PBEsol gives WV₂Si₆ in C222, #21 an elastic Debye temperature of 701.2 K.
PBEsol predicts that Mg6SSe5 in P31m has an elastic Debye temperature of 250.3 K.
MACE-MPA-0 (machine-learned potential) gives Ir₂Y₇Te₂ in Imm2, #44 an elastic Debye temperature of 234.0 K.
PBEsol gives CuIr in Fddd, #70 an elastic Debye temperature of 341.4 K.
PBEsol predicts that MnMoSc₂ in P4mm, #99 has an elastic Debye temperature of 380.2 K.
MACE-MPA-0 (machine-learned potential) gives ZnK₄AsP in R3m, #160 an elastic Debye temperature of 189.9 K.
r2SCAN gives In₅GaP₃Sb₃ in Pmm2, #25 an elastic Debye temperature of 256.3 K.
HSE06 predicts that Ti2PtGe2 in P4/mbm has an elastic Debye temperature of 392.1 K.
r2SCAN gives Hf5In2 in C2/m an elastic Debye temperature of 204.4 K.
MACE-MPA-0 (machine-learned potential) predicts that NiMn₃Se₆ in R3̄, #148 has an elastic Debye temperature of 229.1 K.
PBEsol gives Zr₃N₂ in Immm, #71 an elastic Debye temperature of 546.3 K.
PBEsol gives CoSnMgF₆ in P312, #149 an elastic Debye temperature of 339.4 K.
HSE06 gives Cs4BeAsP in R3m an elastic Debye temperature of 125.9 K.
PBEsol gives Cu₂SiTe₃ in Cm, #8 an elastic Debye temperature of 238.5 K.
HSE06 gives ScAl3N4 in P-43m an elastic Debye temperature of 764.9 K.
r2SCAN predicts that FeNa₃SiCO₇ in P2₁/m, #11 (remark: not the ground state) has an elastic Debye temperature of 420.6 K.
PET-OMat-S (machine-learned potential) gives CoNbTiSi₂ in C2/m, #12 an elastic Debye temperature of 550.1 K.
PBEsol gives Ti2CSn in C2/m an elastic Debye temperature of 454.8 K.
PBEsol gives Al₃GaPSb₃ in R3m, #160 an elastic Debye temperature of 294.9 K.
PET-MAD-S 1.6 (machine-learned potential) predicts that ZnMg₂CaN in P4/mmm, #123 has an elastic Debye temperature of 488.0 K.
PBEsol predicts that Zn₉Hf₂Sc in C2/m, #12 has an elastic Debye temperature of 341.5 K.
r2SCAN gives Cs4CuAg3O4 in Fmm2 an elastic Debye temperature of 151.5 K.
PBEsol predicts that Zn₃Mg₂S₃Te₂ in R3m, #160 has an elastic Debye temperature of 264.2 K.
PBEsol gives V5Cu in P2/m (remark: doubtful: it relaxed to a cell whose proportions differ from the given one's by over 8%) an elastic Debye temperature of 410.6 K.